Simulation summary

1. Si(100)(2×1) with two Cl atoms per dimer (one on each Si), etch step (*Si)2(*SiCl)SiCl + CF2(g) → (*Si)(*SiCl)SiCl-CF2-*Si (CF2 inserting into the Si-Si back bond), cell area 1.18 nm²: rev-vdW-DF2//r2SCAN+rVV10 (remark: not checked against measurements) adsorption energy before reaction (negative if bound) -0.10 eV, reaction energy (from the separated reactants to the product) -1.35 eV
2. SiO<sub>2</sub>(101) (α-cristobalite) with a surface hydroxyl density of 4.9 nm⁻² in the form of single silanols, etch step (*NH)3SiF + HCl(g) → (*NH)2SiClF + *NH2 (HCl breaking the Si-N back bond; NH in place of three of the site's O neighbours), 1.63 nm² supercell: ωB97M-V//r2SCAN+rVV10 with a CCSD(T) cluster correction (remark: not checked against measurements) adsorption energy before reaction (negative if bound) -0.44 eV, reaction energy (from the separated reactants to the product) 0.26 eV